1. amorphous InGaZnO4 of low density (5.24 g/cm³), Ga atom (bonded to 4 O; 3.98 Å from the defect) at interstitial H (charge +1; as a hydroxyl; nearest metals Ga at 2.4 Å, Ga at 2.5 Å, Zn at 2.9 Å, Zn at 3.1 Å and Ga at 3.2 Å): r2SCAN (remark: not checked against measurements; a learned potential made the glass; without the cell's charged background, about 0.2 eV higher per unit of positive charge; with the core hole its sign may differ) initial-state ΔBE(Ga 1s) vs. the Ga mean in the defect-free film 0.02 eV, initial-state ΔBE(Ga 1s) vs. the same atom without the defect 0.12 eV